Computed values

hexagonal SrIn<sub>5</sub> in P6/mmm | MACE-MPA-0 (machine-learned potential) | atomic volume: 28.6 Å^3/atom
Mg2SeTe in I-42d, at 3 GPa | DFT-PBEsol | atomic volume: 27.7 Å^3/atom
monoclinic CdSnAsSb in Cc | SevenNet-0 (machine-learned potential) (remark: without LO-TO splitting) | maximum zone-center phonon frequency (no LO-TO splitting): 191 cm-1
orthorhombic TiSnSe<sub>4</sub> in P222<sub>1</sub> | ωB97X | calculated lowest direct bandgap: 6.456 eV
cubic CaIr<sub>3</sub>B in Pm-3m | DFT-PBEsol | density of states within about 0.2 eV of the Fermi energy: 0.384 states/eV per atom | Voigt–Reuss–Hill shear modulus: 124.3 GPa | E<sub>VRH</sub>: 313.1 GPa | Poisson's ratio (Voigt–Reuss–Hill average): 0.259 | polycrystalline longitudinal sound velocity: 5.137 km s⁻¹ | aggregate shear-wave velocity V<sub>S</sub>: 2.929 km s⁻¹
monoclinic Na<sub>2</sub>TlInBr<sub>4</sub> in P2/m | revM06 | calculated band gap: 4.46 eV
Sr2MnZnO2S2 in Cm | PET-OMat-S (machine-learned potential) | Voigt–Reuss–Hill shear modulus: 27.51 GPa | E<sub>VRH</sub>: 71.61 GPa | Poisson's ratio (Voigt–Reuss–Hill average): 0.301 | polycrystalline longitudinal sound velocity: 4.918 km s⁻¹ | aggregate shear-wave velocity V<sub>S</sub>: 2.623 km s⁻¹ | elastic Debye temperature θ<sub>D</sub>: 319.7 K
cubic TiFeCoIn in F-43m | PET-OMAD-S (machine-learned potential) (remark: without LO-TO splitting) | maximum zone-center phonon frequency (no LO-TO splitting): 246 cm-1